[HSE06] monoclinic HfO2, interstitial W atom, overall spin moment 1 μB when the defect charge is -1, 0 μB when it is -2 (remark: such energies were too low in their lab check): vertical photoionization energy for electron emission from charge state -2 = 1.41 eV
[HSE06] alpha-quartz SiO2 (space group P3221), S atom occupying an O lattice site complexed with an interstitial Cu atom, charge 0, spin 1/2, about C1 symmetry, nucleus: Si with 3 O at 1.63 to 1.66 Å, 1 Cu at 2.26 Å and 1 S at 2.42 Å, 2.26 Å from the atom with the most spin (remark: this charge is never the stable one; the isotropic part lacks core polarization): ²⁹Si Fermi contact term = -414 MHz, ²⁹Si anisotropic hyperfine parameter b (with A∥ = a + 2b) = -22.5 MHz